First-principles data

[r2SCAN+rVV10] Fm-3m SrF2(111) on P42/mmc PtS(101), fit 2: W_sep = 0.607 J/m^2, shortest film–substrate distance = 2.04 angstrom, interface dipole potential step ΔV = -0.882 eV
[r2SCAN+rVV10] rock salt-type HfN(110) with a Re(0001) overlayer: W_sep = 4.40 J/m^2, work of adhesion (capped at twice the metal surface energy) = 4.40 J/m^2, contact angle (CA) = 68.1 °, interfacial separation = 2.14 angstrom
[r2SCAN+rVV10] AuSn4(001)/CeO2(111) interface (remark: this method failed a lab check: work of separation): W_sep = 0.929 J/m^2
[r2SCAN+rVV10] P63mc ZnO(0001)A on R-3m YOF(0001): W_sep = 1.05 J/m^2, shortest film–substrate distance = 2.15 angstrom, interface dipole potential step ΔV = 0.602 eV
[r2SCAN+rVV10] fluorite-type ThO2(110) with a Rh(001) overlayer (remark: this method failed a lab check: a work of adhesion's change between two substrates): W_sep = 1.78 J/m^2, work of adhesion (capped at twice the metal surface energy) = 1.78 J/m^2, contact angle (CA) = 115 °
[r2SCAN+rVV10] F-43m GaAs(110) on Pnma SrZrO3(001): W_sep = 1.29 J/m^2, shortest film–substrate distance = 1.91 angstrom, interface dipole potential step ΔV = 1.89 eV
[r2SCAN+rVV10] Im-3m Fe(110) on P-3m1 MgO2H2(0001), fit 2 (remark: this method failed a lab check: work of separation): W_sep = 0.410 J/m^2
[r2SCAN+rVV10] Fm-3m Au(110) on Fm-3m PbF2(110) (remark: this method failed a lab check: work of separation): W_sep = 0.647 J/m^2
[r2SCAN+rVV10] Fm-3m PbS(100) on Fm-3m CsF(100): W_sep = 0.400 J/m^2, shortest film–substrate distance = 3.02 angstrom, interface dipole potential step ΔV = 1.60 eV
[r2SCAN+rVV10] SrO(100)/AgTcO4(001) interface: W_sep = 0.851 J/m^2, shortest film–substrate distance = 2.39 angstrom, interface dipole potential step ΔV = -2.22 eV
[r2SCAN+rVV10] P-3m1 CaO2H2(0001) on P21/m V2O5(001): W_sep = 0.259 J/m^2, shortest film–substrate distance = 2.36 angstrom, interface dipole potential step ΔV = -2.24 eV
[r2SCAN+rVV10] LiF(100)/Ho2O2Se(0001) interface: W_sep = 0.534 J/m^2, shortest film–substrate distance = 2.04 angstrom, interface dipole potential step ΔV = -1.04 eV
[r2SCAN+rVV10] SrCl2(110)/Sc2Se3(001) interface: W_sep = 0.529 J/m^2, shortest film–substrate distance = 2.50 angstrom, interface dipole potential step ΔV = -0.742 eV
[r2SCAN+rVV10] GaAs(110)/YScO3(001) interface: W_sep = 1.45 J/m^2, shortest film–substrate distance = 1.93 angstrom, interface dipole potential step ΔV = 1.09 eV
[r2SCAN+rVV10] RhSi(100)/BaSnO3(100) interface (remark: this method failed a lab check: work of separation): W_sep = 1.62 J/m^2
[r2SCAN+rVV10] Pnma TiSi(110) on Ia-3 In2O3(110) (remark: this method failed a lab check: work of separation): W_sep = 2.39 J/m^2